With r2SCAN meta-GGA, we obtain for an O atom (bonded to 2 In and 1 Ga; 3.81 Å from the defect) at interstitial H (charge -1; as H on metal; nearest metals Ga at 1.5 Å, Ga at 2.6 Å, Ga at 2.9 Å, In at 2.9 Å and Ga at 3.0 Å) in amorphous In-Ga-O with In:Ga = 1:1 (remark: such values missed their lab check; a learned potential made the glass; usually not the lowest form at this charge; includes a lasting rearrangement of the glass) a nuclear quadrupole coupling constant C_Q of ¹⁷O of -4.54 MHz and an asymmetry ηQ of the quadrupole coupling tensor of 0.82.
With LAK on r2SCAN geometries, we obtain for an In atom (bonded to 5 O; to 6 O without the defect; 2.20 Å from the defect) at an O vacancy (charge 0; the missing O was bonded to 1 In and 3 Zn; nearest metals Zn at 1.8 Å, Zn at 1.9 Å, In at 2.2 Å, Zn at 2.8 Å and Zn at 3.4 Å) in amorphous In-Zn-O with In:Zn = 1:3 (remark: such values missed their lab check, which had only other elements; a learned potential made the glass) a QCC C_Q for In-115 of -282 MHz.
Calculations on the V_Al-Zr_Al associate in wurtzite AlN (charge +1, spin 3/2, about Cs symmetry, nucleus: Al with 4 N at 1.87 to 1.88 Å, 1.88 Å from the atom with the most spin, mean of 2 alike) with DD-PBE0 on HSE06 geometries (remark: the ground state is unsure; the isotropic part lacks core polarization) yield an a_iso(²⁷Al) of -9.66 MHz and an axial part b of the aluminum-27 hyperfine interaction (A∥ = A_iso + 2b) of 0.36 MHz.
Calculations on the reaction Sc(MeCp)3(g) + 1/2 Si2H6(g) → ScSi(s) + 3 cyclo[C(CH2)CHCHCHCH](g) + 3 H2(g) with r2SCAN+rVV10//rev-vdW-DF2 (remark: this method missed its lab check, putting depositions too far uphill) yield a reaction energy (electronic) of 6.05 eV, a Gibbs free energy change at 200 °C for gaseous reactants and products each at 1 bar of 2.61 eV, a Gibbs free energy change at 300 °C for gaseous reactants and products each at 1 bar of 2.01 eV and a Gibbs free energy change at 400 °C for gaseous reactants and products each at 1 bar of 1.41 eV.
With DD-PBE0 on HSE06 geometries, we obtain for an Au_Ge center in rutile GeO2 (charge 0, spin 1/2, about C2h symmetry, nucleus: O with 2 Ge at 1.87 to 1.92 Å and 1 Au at 1.96 Å, 1.96 Å from the atom with the most spin, mean of 2 alike) a Fermi contact hyperfine coupling a_iso of ¹⁷O of -9.45 MHz, a uniaxial hyperfine constant b of the oxygen-17 nucleus (A∥ = a + 2b) of -2.75 MHz, an electric quadrupole interaction constant eQV_zz/h of O-17 of 10.4 MHz and an integrated spin magnetization in the atom's Voronoi volume of 0.011 electrons.
Calculations on the gas-phase ion-pair formation e⁻ + SnH3(hmds) → SnH3⁻ + hmds⁺ (rearranged) + e⁻ (hmds: bis(trimethylsilyl)amido) with ωB97M-V//ωB97X-D3(BJ) (remark: not checked against measurements) yield a thermodynamic energy threshold E_thr at 0 K of 7.12 eV.
Calculations on an O atom (bonded to 4 Zn; 2.54 Å from the defect) at interstitial H (charge +1; as a hydroxyl; nearest metals Zn at 2.4 Å, Zn at 2.4 Å, Zn at 2.5 Å, Zn at 2.5 Å and Zn at 2.7 Å) in amorphous Ga-Zn oxide (Ga:Zn = 1:5) with r2SCAN meta-GGA (remark: not checked against measurements; a learned potential made the glass; without the cell's charged background, about 0.2 eV higher per unit of positive charge; with the core hole its sign may differ) yield an initial-state chemical shift of the O 1s binding energy from its mean in the defect-free film of -0.27 eV and an initial-state contribution to the O 1s binding energy shift, referenced to the same atom with no defect present of 0.16 eV.
With r2SCAN meta-GGA, we obtain for a Ga atom (bonded to 5 O; 3.94 Å from the defect) at interstitial H (charge -1; as H on metal; nearest metals In at 1.8 Å, In at 2.2 Å, In at 2.8 Å, Ga at 3.6 Å and In at 3.6 Å) in In-Ga-Zn oxide (amorphous, 3:1:1 metal atomic ratio) (remark: such values missed their lab check; a learned potential made the glass; the structure isn't a minimum in HSE06; usually not the lowest form at this charge; includes a lasting rearrangement of the glass) a gallium-71 quadrupolar coupling C_Q of -32.1 MHz and an asymmetry ηQ of the quadrupole coupling tensor of 0.34.